Computed values

According to HSE06 on r2SCAN geometries, an H atom (neighbours Ga at 1.65 Å (which has 3 O), Zn at 1.71 Å (3 O); nearest O at 2.62 and 2.77 Å) at an O vacancy holding one H (charge +1; as H on metal; the missing O was bonded to 1 In, 1 Ga and 2 Zn; nearest metals Ga at 1.9 Å, Zn at 2.1 Å, Zn at 2.5 Å, In at 2.6 Å and Ga at 3.5 Å) in a-InGaZnO4 (cooling rate 3 K/ps) (remark: such values missed their lab check, which had only other elements; a learned potential made the glass) has a quadrupole coupling C_Q of ²H of 0.077 MHz and a field-gradient asymmetry η of 0.31.
According to HSE06 on r2SCAN geometries, an H atom (of a hydroxyl; nearest O at 0.987 and 1.94 Å; its O has Ga at 1.97 Å (which has 5 O), Zn at 2.08 Å (4 O), In at 2.32 Å (3 O)) at interstitial H (charge -1; as a hydroxyl; nearest metals Ga at 2.4 Å, Zn at 2.4 Å, Ga at 2.6 Å, In at 2.8 Å and Zn at 2.9 Å) in amorphous mixed oxide of indium, gallium and zinc in the atomic proportions 2:2:1 (remark: such values missed their lab check, which had only other elements; a learned potential made the glass; it may ionize in a larger cell; metals trap two of the electrons, and in HSE06 such forms are almost never as stable as charge +1) has a quadrupole coupling C_Q of ²H of 0.232 MHz and a field-gradient asymmetry η of 0.08.
At the HSE06 on r2SCAN geometries level, an H atom (of a hydroxyl; nearest O at 0.965 and 2.31 Å; its O has Ga at 1.94 Å (which has 5 O), In at 2.18 Å (5 O)) at interstitial H (charge -1; as a hydroxyl; nearest metals Ga at 2.4 Å, Ga at 2.7 Å, In at 2.7 Å, Ga at 2.9 Å and Ga at 3.6 Å) in amorphous In-Ga oxide (In:Ga = 1:5) (remark: such values missed their lab check, which had only other elements; a learned potential made the glass; metals trap two of the electrons, and in HSE06 such forms are almost never as stable as charge +1; includes a lasting rearrangement of the glass) shows a quadrupole coupling C_Q of ²H of 0.305 MHz and a field-gradient asymmetry η of 0.06.